Simulation summary

Formula  Symmetry  Theory  net magnetization [μB per atom]
AlV4S8  F-43m  LAK  0.5